Calculated properties

| Compound | Space group | System | Functional | Remark | Result |
|---|---|---|---|---|---|
| trigonal Ba2N | P-3m1 | - | r²SCAN+rVV10 | - | formation energy per atom -0.64 eV/atom |
| monoclinic Y3In5S12 (10-1) | P21/m | terminated by half a layer of Y, with InS beneath | r²SCAN | - | perpendicular relaxation of the outermost yttrium atoms away from the slab's central plane -0.43 Å |
| C | Fd-3m | S on C's site next to a vacancy of C | HSE06 | - | pairing energy for S(C)[1+] + Vac(C)[1−] ⇌ (S(C)–Vac(C))[0] (positive if bound) 9.39 eV; pairing energy for S(C)[0] + Vac(C)[1−] ⇌ (S(C)–Vac(C))[1−] (positive if bound) 9.52 eV; pairing energy for S(C)[0] + Vac(C)[2−] ⇌ (S(C)–Vac(C))[2−] (positive if bound) 9.71 eV |
| zinc-blende GaAs | - | Ar diffusing interstitially, neutral charge state | r²SCAN | - | E_mig for 3D diffusion 1.03 eV |
| Nb2P4O15 | P21 | S on O's site, site 2a at 0.16 0.21 0.32 | r²SCAN with HSE06 band edges | further charges may be stable | (4+/3+) transition level above the valence band 0.74 eV; (4+/3+) transition level below the conduction band 4.60 eV; (3+/2+) triple donor level above the valence band 1.65 eV; (3+/2+) triple donor level below the conduction band 3.70 eV; (2+/0) transition level above the valence band 2.73 eV; (2+/0) transition level below the conduction band 2.61 eV |
| monoclinic Zn3(AsO4)2 | P21/c | As self-interstitial (As(i)) | r²SCAN with HSE06 band edges | - | (1+/0) donor level above the valence band 4.33 eV; (1+/0) donor level below the conduction band 0.05 eV |
| Bi4O7 | P-1 | C on O's site, site 2i at 0.11 0.91 0.77, in equilibrium with the phases into which the crystal would decompose | r²SCAN with HSE06 band edges | further charges may be stable | defect formation energy at mid-gap 5.83 eV |
| hexagonal Ba12Cl5F19 (11-20) | P-62m | Cl2F-terminated, with 2 F beneath, from the bulk band edges | HSE06 | - | valence band maximum below the vacuum level 8.14 eV |
| hexagonal ZrRhSn | P-62c | isolated Bi solute atom | r²SCAN | it replaces Sn | solution energy at the solubility limit 0.90 eV; relaxation volume ΔV_rel 3.6 Å³ per solute atom |
| triclinic ordered GeSe0.75S0.25 | P-1 | As dopant on a Ge site (As(Ge)), 2i position, fractional coordinates 0.24, 0.87, 0.38 | HSE06 | - | (1+/1−) transition level above the valence band 0.92 eV; (1+/1−) transition level below the conduction band 0.54 eV |
| half-Heusler ErPtSb (311) | - | terminated by half a layer of Er, with Sb beneath, from the bulk band edges | HSE06 | 4f levels left out | electron affinity χ 2.53 eV |
| sulvanite-type Cu3TaS4 | - | Cu vacancy defect (Vac(Cu)), at the chemical potential limit most favorable to the defect | r²SCAN with HSE06 band edges | - | defect formation energy at mid-gap -0.09 eV |
| Ga2SnO4 | Ama2 | (010) surface, ending in half a plane of O over Sn | r²SCAN | - | specific surface energy 0.78 J/m2 |
| CaSeO4 | Cmce | (110) surface, ending in O over O and CaSe | r²SCAN | - | perpendicular relaxation of the outermost oxygen atoms away from the slab's central plane 0.04 Å |
| Cu2CdSnTe3Se | Cm | (010) surface, ending in Cu over 2 Te, from the bulk band edges | HSE06 | - | valence band maximum below the vacuum level 5.67 eV |
| orthorhombic Ca4MgSi2N6 | Fddd | N vacancy defect (Vac(N)), 16f (0.12, 0.49, 0.12) | DD-RSH-CAM | - | (0/1−) acceptor level above the valence band 3.85 eV; (0/1−) acceptor level below the conduction band 0.39 eV |
| rock-salt TaC | - | isolated Ni solute atom | r²SCAN | it replaces C; with a chemical potential of -0.36 eV for the replaced atom | E_sol relative to the pure solute element 1.90 eV |
| CaAl2Si2-type BaCd2As2 | - | Er dopant on a Cd site (Er(Cd)) | HSE06 | 4f levels left out | (1+/0) donor level above the valence band 0.98 eV; (1+/0) donor level below the conduction band 0.00 eV |
| Ba2MgGe2O7 | P-421m | N on O's site, site 2c at 0 0.5 0.84 | r²SCAN with HSE06 band edges | - | emission FWHM at room temperature for electron capture in charge state 0 0.67 eV |
| Ca5Pt3 | I4/mcm | (110) surface, ending in half a plane of Ca2Pt2 over 2 Ca | r²SCAN | - | vacuum work function 2.90 eV |
| orthorhombic Sr2ZnPdO5 | Cmc21 | Li dopant on a Sr site (Li(Sr)), Wyckoff site 4a, x = 0, y = 0.1, z = 0 | HSE06 | - | (1+/1−) transition level above the valence band 0.80 eV; (1+/1−) transition level below the conduction band 1.12 eV |
| monoclinic Sr2NbN3 | C2/c | W dopant on a Nb site (W(Nb)) | r²SCAN with HSE06 band edges | - | number of unpaired electrons (q = +1) 0.00; number of unpaired electrons (q = 0) 1; number of unpaired electrons (q = -1) 0.00 |
| hexagonal WSe2 (0001) | P-6m2 | Se-terminated, with W, Se, Se, W, Se and Se beneath | r²SCAN+rVV10 | - | cleavage energy Ecl 16.2 meV/Å²; isotropic part of the surface stress tensor (positive for tension) 0.0 N/m |
| bixbyite In2O3 | Ia-3 | Mg on In's site next to a vacancy of In | HSE06 | - | pairing energy for Mg(In)[1−] + Vac(In)[0] ⇌ (Mg(In)–Vac(In))[1−] (positive if bound) 0.38 eV; pairing energy for Mg(In)[1−] + Vac(In)[2−] ⇌ (Mg(In)–Vac(In))[3−] (positive if bound) -0.23 eV |